Computed values

Compound  Symmetry  Case  Method  Remark  ΔE vs. FCC [meV atom⁻¹]
hcp Ir  -  -  MEAM (force field)  -  39.87
hcp Ni  P63/mmc  relaxed from hcp  EAM (force field)  -  20.44
Ce  Cmcm  -  SCAN  doubtful: it includes the strain energy of another functional's geometry  48.97
Pt  Im-3m  -  GFN1-xTB (tight binding)  -  10.20
4H-Ag  P63/mmc  started as P63/mmc  LDA  doubtful: it includes the strain energy of another functional's geometry  3.26
bcc Pd  -  -  WC  doubtful: it includes the strain energy of another functional's geometry  49.94
body-centered cubic Ti  -  -  TPSS  doubtful: it includes the strain energy of another functional's geometry  61.83
Mo  Im-3m  -  spline MEAM (force field)  -  -391.5